According to PBEsol, V3Cr2 in R-3m (on the lattice of V3Mo2) has an electronic DOS in a window of about ±0.2 eV centered on the Fermi energy of 1.211 states/eV per atom. At the HSE06 level, BaBi2 in #63 shows an electronic DOS in a window of about ±0.2 eV centered on the Fermi energy of 0.224 states/eV per atom and a ΔE (vs. P21/m phase) of 43.49 meV atom⁻¹. At the PBEsol level, Ti2SiGe in #47 shows an electronic DOS in a window of about ±0.2 eV centered on the Fermi energy of 0.591 states/eV per atom and an avg. Fermi velocity v_F of 3.721 10⁵ m/s. According to r²SCAN+rVV10, Hf2NbMo3 in #166 has an electronic DOS in a window of about ±0.2 eV centered on the Fermi energy of 0.554 states/eV per atom.